crystal; space group; lab value; functional; result
Ag2CaTe2; P-3m1; -; HSE06; "density ρ 6.107 g/cm³; mean distance to the closest neighbouring atom 2.936 Å; unit cell dimension a 4.612 Å; unit-cell parameter c 7.542 Å; avg. NN distance at the Ca site (6 neighbors) 3.193 Å"
MoNbTi2N2; Imm2; -; r2SCAN; "density ρ 6.785 g/cm³; mean distance to the closest neighbouring atom 2.045 Å; unit cell dimension a 4.200 Å; lattice parameter b 4.257 Å; unit-cell parameter c 8.557 Å; avg. NN distance at the Nb site (3 neighbors) 2.103 Å"
CdBe3Se2Te2; Fmm2; -; r2SCAN; "density ρ 5.099 g/cm³; mean distance to the closest neighbouring atom 2.371 Å; unit cell dimension a 8.013 Å; lattice parameter b 8.050 Å; unit-cell parameter c 11.16 Å; average distance from Be to its 4 nearest neighbors 2.378 Å"
AlGaIn3P5; R3m; -; r2SCAN; "density ρ 4.202 g/cm³; mean distance to the closest neighbouring atom 2.438 Å; unit cell dimension a 4.050 Å; unit-cell parameter c 49.74 Å; avg. NN distance at the P site (4 neighbors) 2.484 Å"
Al4P3Bi; R3m; -; r2SCAN; "density ρ 3.700 g/cm³; mean distance to the closest neighbouring atom 2.410 Å; unit cell dimension a 4.008 Å; unit-cell parameter c 39.67 Å; avg. NN distance at the Bi site (4 neighbors) 2.640 Å"
Ba2SrBr5Cl; Cm; -; r2SCAN; "density ρ 4.086 g/cm³; mean distance to the closest neighbouring atom 3.205 Å; unit cell dimension a 17.71 Å; lattice parameter b 5.344 Å; unit-cell parameter c 7.570 Å; conventional unit cell angle β 115.3 degrees"
AlAgSO5; C2/c; -; r2SCAN; "density ρ 4.612 g/cm³; mean distance to the closest neighbouring atom 1.650 Å; unit cell dimension a 6.794 Å; lattice parameter b 8.594 Å; unit-cell parameter c 6.680 Å; conventional unit cell angle β 114.3 degrees"
TaRb2Cl3F; Immm; -; r2SCAN; "density ρ 4.549 g/cm³; mean distance to the closest neighbouring atom 2.619 Å; unit cell dimension a 4.319 Å; lattice parameter b 4.871 Å; unit-cell parameter c 16.56 Å; avg. NN distance at the Ta site (2 neighbors) 2.159 Å"
Al5GaP6; Pmm2; -; r2SCAN; "density ρ 2.642 g/cm³; mean distance to the closest neighbouring atom 2.368 Å; unit cell dimension a 3.869 Å; lattice parameter b 11.61 Å; unit-cell parameter c 5.464 Å; avg. NN distance at the P site (4 neighbors) 2.368 Å"
In6As5Sb; Pmm2; -; r2SCAN; "density ρ 5.545 g/cm³; mean distance to the closest neighbouring atom 2.660 Å; unit cell dimension a 4.371 Å; lattice parameter b 13.15 Å; unit-cell parameter c 6.177 Å; avg. NN distance at the In site (4 neighbors) 2.680 Å"
ZnNaP; P-6m2; -; r2SCAN; "density ρ 3.224 g/cm³; mean distance to the closest neighbouring atom 2.603 Å; unit cell dimension a 3.984 Å; unit-cell parameter c 4.472 Å; avg. NN distance at the Zn site (3 neighbors) 2.300 Å"
pyrite-type titanium(IV) oxide; -; TiO2 (phase not stated): density = 4.26 g/cm³ (theoretical density); r2SCAN; "density ρ 4.627 g/cm³; mean distance to the closest neighbouring atom 1.984 Å; unit cell dimension a 4.858 Å; avg. NN distance at the Ti site (6 neighbors) 1.984 Å"
Al5N2P2As; Imm2; -; r2SCAN; "density ρ 3.099 g/cm³; mean distance to the closest neighbouring atom 2.162 Å; unit cell dimension a 3.630 Å; lattice parameter b 3.631 Å; unit-cell parameter c 24.37 Å; Al-site bond distance averaged over the first neighbor shell 2.183 Å"
ZnCoV4; P4/mmm; -; r2SCAN; "density ρ 7.119 g/cm³; mean distance to the closest neighbouring atom 2.514 Å; unit cell dimension a 2.536 Å; unit-cell parameter c 11.90 Å; avg. NN distance at the Co site (12 neighbors) 2.507 Å"
AgPdV2S4; P-3m1; -; r2SCAN; "density ρ 5.590 g/cm³; mean distance to the closest neighbouring atom 2.323 Å; unit cell dimension a 3.169 Å"
BiRbSe2; R-3m; -; r2SCAN; "density ρ 5.810 g/cm³; mean distance to the closest neighbouring atom 3.095 Å; unit cell dimension a 4.316 Å; unit-cell parameter c 24.05 Å; avg. NN distance at the Bi site (6 neighbors) 2.979 Å"